Calculated properties

| formula | symmetry | case | method | mobility of electrons at 300 K by AMSET [cm²/(V s)] | Seebeck coefficient with 10¹⁹ electrons per cm³ at 300 K by AMSET [μV/K] | peak power factor with electrons at 300 K by AMSET [μW/(cm K²)] |
|---|---|---|---|---|---|---|
| Si₂O₃Cl₂ | R3̄ | temperature: 300, carriers: electrons, doping: 19 | AMSET in r2SCAN | 95 | -209 | 2.8 |
| CsPrS₂ | P6₃/mmc | temperature: 300, carriers: electrons, doping: 19 | AMSET in r2SCAN | 22 | -300 | 19.5 |
| Mg₁₃InTe₇Se₇ | R3 | temperature: 300, carriers: electrons, doping: 19 | AMSET in r2SCAN with spin-orbit coupling | 24 | -213 | 2.3 |
| Ag₁₅InAl₁₆Se₂₄S₈ | P1 | temperature: 300, carriers: electrons, doping: 19 | AMSET in r2SCAN | 140 | -145 | 5.9 |